1. Zn2SeS (space group P-4m2), 1 + 1 superlattice: PBEsol average volume per atom 21 Å3/atom
2. ZrCoSi2 (space group R-3m): HSE06 average volume per atom 14 Å3/atom
3. Fr2I6InY (space group Fm-3m, #225): r²SCAN+D3(BJ)-ATM average volume per atom 50 Å3/atom
4. ClIIn2 (space group C2/m, #12): PBEsol average volume per atom 37 Å3/atom